Crystal, Symmetry, System, Method, DOS near EF (about ±0.2 eV) [states/eV per atom]
Hf3Ru2Cu, P4/mmm, -, SG4, 0.512
Sc3S2, R-3m, +4.5% shear strain between [11-20] and [0001], r2SCAN+rVV10, 0.855